DFT results

DFT-r2SCAN run on Ti4SnN3 (P63/mmc) finished: mass density = 6.19 g/cm³, crystal binding energy relative to isolated atoms = 6.09 eV per atom, DOS at the Fermi level = 0.501 per eV per atom
r2SCAN+rVV10 run on ZnAlAsS (R3m) finished: shear elastic modulus = 40 GPa, E = 102 GPa
r2SCAN+rVV10 run on TmTe5 (Cmcm) finished: incompressibility = 22 GPa
r2SCAN+rVV10 run on Ba2BiFeS5 (Pnma) finished: incompressibility = 36 GPa
DFT-r2SCAN run on YHf5N6 (C2/m) finished: energy of hydrogen adsorption with the regularized-restored SCAN (r²SCAN) functional = -0.70 eV, energy of nitrogen adsorption with the regularized-restored SCAN (r²SCAN) functional = -0.04 eV, hydrogen adsorption energy minus nitrogen adsorption energy with the r2SCAN meta-GGA functional = -0.66 eV
band alignment (HSE06, as a correction to r2SCAN+rVV10) run on CuCd2GaTe4 (I-42m), (110) surface finished: lower of the HSE06 electron and hole injection barriers from InP = -0.15 eV, VBO for holes coming from InP (HSE06, most stable face) = -0.15 eV, HSE06 conduction band offset relative to InP for the most stable surface = 0.06 eV
r2SCAN+rVV10 run on Rb2HfSe3 (C2/c) finished: static dielectric constant for point-charge screening = 8.9
r2SCAN+rVV10 run on pyrochlore Hg2Nb2O7 finished: shear elastic modulus = 76 GPa, E = 199 GPa
DFT-PBEsol run on VCoAl(131) surface (Cmcm), non-spin-polarized finished: work function = 4.79 eV
an optimally tuned hybrid with spin-orbit coupling run on Ge3AsP2 (C2/m) finished: calculated energy band gap = 0.79 eV
DFT-HSE06 run on BaZn2O3 (Immm) finished: calculated E_g (direct) = 3.75 eV
HSE06 with spin-orbit coupling where it matters, over all directions run on Zn2AlO2N (Cmc21) finished: electron effective mass m* = 0.31 mₑ
DFT-r2SCAN run on Ba5Ag2Au2 (Cmce) finished: calculated energy band gap = 0.00 eV
DFT-r2SCAN run on La8MnIr24Ga15(110) surface (Cmm2) finished: surface energy γ = 1.61 J/m^2
r2SCAN+rVV10 run on AgCd2InS4(120) surface (Pmn21) finished: surface energy γ = 0.51 J/m^2
DFT-r2SCAN run on Ti24Al8C32N (Cm), non-spin-polarized finished: E_f = -0.58 eV per atom